DFT results

orthorhombic PtPd2B (Pnma) (slab: large) was studied in r²SCAN (remark: +0.91 eV on another face), where its adsorption energy of H less that of S by r2SCAN equals 0.56 eV.
Within r²SCAN, rhombohedral Ga4PtPd3 (R3) (slab: large) is found to have an adsorption energy of H less that of S by r2SCAN of 0.86 eV.